Task: estimate the PET-OMat-S+D3(BJ) (machine-learned potential) result for the (10-10) surface of 4H-silicon carbide (space group P6_3mc) (slab thickness 10.7 Å, H-passivated).
Answer: E_surf with the bulk solid and H2 molecules as reference states 0.159 J/m²

Task: estimate the DFT (PBEsol) result for Li4Cl3F (space group Pm-3m) (remark: doubtful: the cell and its end members may not have kept one structure).
Answer: mixing energy relative to LiF and LiCl in the Fm-3m structure 110.6 meV per atom

In the lab, ZrO2 (phase not stated) shows a band gap of 5.8 eV (gate oxide).
Task: estimate the RPBE result for the (100) surface of polar orthorhombic zirconia (10.5 Å thick film) (remark: doubtful: the cells may differ in a second way, such as a distortion that only some of them made, so their differences needn't come from the stated change).
Answer: calculated band gap 3.67 eV

Q: What does DFT (PBEsol) give for Pd2Au3Cu2Si3 (space group P2/m)?
A: The D(E) averaged from about 0.4 eV below to about 0.4 eV above E_F is 0.336 states/eV per atom.

Task: estimate the MACE-MPA-0 (machine-learned potential) result for a Bi_Sn center in SnSi3C4 (space group P-43m) (on 1 of 8 sublattice sites).
Answer: ΔE_sub 2.49 eV

Task: estimate the DFT (PBE) result for MnFeAlGaF10 (space group Cm).
Answer: G_H 37.02 GPa, Young's modulus E in the Hill approximation 97.83 GPa, maximum phonon frequency at Γ (simulation cell) 654.0 cm-1, largest atomic spin magnetic moment 4.081 μB and mixing energy relative to MnFeGa2F10 and MnFeAl2F10 in the C2/m structure 3.674 meV per atom

Q: What does r2SCAN+D4 give for the (11-20) surface of In5P3Sb2 (space group R3m) (8.7 Å film)?
A: The calculated band gap is 1.32 eV.

Q: What does r2SCAN+SOC give for the (010) surface of W2GeSi3 (space group Cmmm) (4.0 Å thick film)?
A: The workfunction is 4.54 eV.

Q: What does PBE+D3 give for the (111) surface of antifluorite potassium sulfide (16.6 Å thick film)?
A: The electron affinity (EA) is 1.00 eV.

Q: What does DFT (PBE) give for MoSBr (space group F-43m)?
A: The lattice parameter a is 10.06 angstrom.

Q: What does rVV10 give for a Ta_W center in NbWSe3Te (space group P3m1) (on 1 of 4 sublattice sites)?
A: The lattice parameter a is 3.501 angstrom, the unit cell dimension c is 13.33 angstrom, the average distance from the impurity site to the 6 nearest atoms is 2.631 angstrom and the per-atom volume change ΔV/V_0 is 0.772 %.

Q: What does PBE+D3(BJ) give for the (100) surface of lanthanum silver oxysulfide (space group P4/nmm) (12.3 Å thick film)?
A: The electron affinity (EA) is 2.89 eV.

Task: estimate the DFT (PBEsol) result for a W_Mo center (7-fold site) in TiMoP (space group Pmn2_1) (25% W doping).
Answer: lattice parameter a 3.299 angstrom, unit-cell edge length b 6.518 angstrom, unit cell dimension c 7.815 angstrom, average distance from the impurity site to the 7 nearest atoms 2.644 angstrom and per-atom volume change ΔV/V_0 -0.027 %

Q: What does PET-MAD-S 1.6 (machine-learned potential) give for a V_Mo^× center (site 1 of 2) in W2Mo3 (space group C2/m) (supercell of 25 atoms, under tungsten-rich conditions)?
A: The formation enthalpy is 3.10 eV.

Task: estimate the DFT (PBEsol) result for alpha-magnesium hydride (space group P4_2/mnm).
Answer: G_H 32.75 GPa, Young's modulus E in the Hill approximation 81.25 GPa, second-order elastic constant C11 68.99 GPa, second-order elastic constant C12 41.74 GPa, second-order elastic constant C13 31.58 GPa and second-order elastic constant C33 133.6 GPa

Q: What does PET-MAD-S 1.6 (machine-learned potential) give for a neutral Ge interstitial in SnSi4C2Ge3 (space group Cm) (30-atom cell, from the pure elements)?
A: The formation enthalpy is 2.75 eV.

Task: estimate the SevenNet-0+D3(BJ) (machine-learned potential) result for a F_O center in cubic antiperovskite Sr3PbO (on 1 of 7 sublattice sites).
Answer: ΔE_sub 0.18 eV

Task: estimate the DFT (PBEsol) result for the (010) surface of strontium sulfite (space group P2_1/m) (13.1 Å thick film).
Answer: electron affinity (EA) 2.02 eV

Q: What does DFT (r2SCAN) give for a H_i^× center in GeSi7 (space group Pm) (supercell of 32 atoms, under germanium-rich conditions) (remark: doubtful: it includes the strain energy of another functional's geometry)?
A: The formation enthalpy is 1.67 eV.

Q: What does DFT (PBE) give for the (11-20) surface of Si2CGe (space group R3m) (6.8 Å film)?
A: The workfunction is 4.47 eV.

Q: What does PBE+D3(BJ) give for TaMoAs2I2 (space group Cm)?
A: The formation energy from the elements is -0.18 eV atom⁻¹.

Q: What does DFT (PBE) give for the (111) surface of L12 AuCu3 (8.6 Å thick film) (remark: doubtful: it includes the strain energy of another functional's geometry)?
A: The surface energy is 1.09 J/m².

Task: estimate the DFT (PBE) result for a V_O^× center (4-fold site) in Hf3TiO8 (space group I-42m) (24-atom supercell, elemental reference states).
Answer: formation enthalpy 5.62 eV

Q: What does DFT (PBE) give for the (111) surface of nickel disilicide (space group Fm-3m) (12.6 Å thick film)?
A: The D(E) averaged from about 0.2 eV below to about 0.2 eV above E_F is 0.329 states/eV per atom.